LaYAl2 (Fm-3m) by DFT-r2SCAN (remark: doubtful: it includes the strain energy of another functional's geometry) => ΔE relative to P4/mmm 13.52 meV atom⁻¹
BaSrCo2O6 (P4/mmm), started as P4/m by revTPSS (remark: doubtful: it includes the strain energy of another functional's geometry) => ΔE relative to P4/mmm -0.01 meV atom⁻¹
Ti4PdCu (#97) by AM05 (remark: doubtful: it includes the strain energy of another functional's geometry) => ΔE relative to P4/mmm 118.3 meV atom⁻¹
FeAu (Pm-3m) by DFT (LDA) (remark: not the ground state; doubtful: it includes the strain energy of another functional's geometry) => ΔE relative to P4/mmm 106.6 meV atom⁻¹
MgPd2Ag (#216) by MACE-MPA-0 (machine-learned potential) => ΔE relative to P4/mmm 94.95 meV atom⁻¹
CoNi (#166) by RPA@PBEsol (remark: doubtful: it includes the strain energy of another functional's geometry) => ΔE relative to P4/mmm -0.43 meV atom⁻¹
VCu3 (#194) by BLYP+SOC (remark: not the ground state; doubtful: it includes the strain energy of another functional's geometry) => ΔE relative to P4/mmm 113.2 meV atom⁻¹